bare ruthenium(0001), reaction Ru(tmm)(CO)3 → Ru(tmm)(CO)2* + CO* (Ru(tmm)(CO)3 = tricarbonyl(trimethylenemethane)ruthenium) at a full inhibitor layer of benzenethiol (bound by PhSH → C6H5S* + ½ H2; 1.9 per nm²), 1.57 nm² periodic slab model by r²SCAN+rVV10 (remark: the inhibitors move aside, over an unknown barrier) → shorter of the two reacting Ru-C distances at the TS 2.20 Å, longer of the two Ru-C distances involved in the reaction at the transition state 2.75 Å, d(Ru–Ru) of the reacting atoms at the TS 2.65 Å